First-principles data

Compound & Method & Remark & Thermopower S at room temperature [μV/K] \\
\hline
a-Zr–Cu–Ni–Nb–Ti (30 at.% Zr, 20 at.% Cu, 20 at.% Ni, 15 at.% Nb and 15 at.% Ti) & DFT-r2SCAN & a learned potential made the glass; not converged & 2.5 \\
amorphous Zr80Ti20 & DFT-r2SCAN & a learned potential made the glass; not converged & 2.3 \\
a-Ta–Si (77 at.% Ta and 23 at.% Si) & DFT-r2SCAN & a learned potential made the glass; not converged & 1.3 \\
amorphous Ni44Pt31P25 & DFT-r2SCAN & a learned potential made the glass; not converged & 4.4 \\
amorphous tantalum-aluminum (50 at.% Ta and 50 at.% Al) & DFT-r2SCAN & a learned potential made the glass; some cells are partly ordered; not converged & 0.2 \\
non-crystalline W–Pd–N (56 at.% W, 5 at.% Pd and 39 at.% N) & DFT-r2SCAN & a learned potential made the glass; not converged & -4.2 \\
amorphous Ta46Ti44Ni10 & DFT-r2SCAN & a learned potential made the glass; some cells are partly ordered; not converged & 3.9 \\
amorphous Ni44Au31B18P7 & DFT-r2SCAN & a learned potential made the glass; not converged & 2.0 \\
a-Mg–Ag–Cu (70 at.% Mg, 15 at.% Ag and 15 at.% Cu) & DFT-r2SCAN & a learned potential made the glass; not converged & -5.3 \\
a-W–Zr (68 at.% W and 32 at.% Zr) & DFT-r2SCAN & a learned potential made the glass; not converged & 4.2 \\
a-Zr–Si (68 at.% Zr and 32 at.% Si) & DFT-r2SCAN & a learned potential made the glass; not converged & 0.8 \\
amorphous Ta76Ti24 & DFT-r2SCAN & a learned potential made the glass; some cells are partly ordered; not converged & 3.6 \\